First-principles data

Compound  Space group  Case  Method  Remark  Result
cubic VIrCoAl  No. 216  -  DFT-r2SCAN  doubtful: it includes the strain energy of another functional's geometry  E_f -0.66 eV/atom
monoclinic NaAlSe2  No. 12  neutral vacancy on the selenium sublattice (VSe) (3-fold site), 32-atom cell, from the pure elements  DFT-r2SCAN  -  ΔE_f 3.63 eV